Calculations on Co1 Fe2 Sn1 (space group F-43m, #216) with DFT-r2SCAN yield an interband ε2 (0.5 eV) of 16, an interband ε2 (0.75 eV) of 8.7, an interband ε2 (1 eV) of 9.3, an interband ε2 (1.25 eV) of 18, an interband ε2 (1.5 eV) of 27 and an interband ε2 (2 eV) of 22.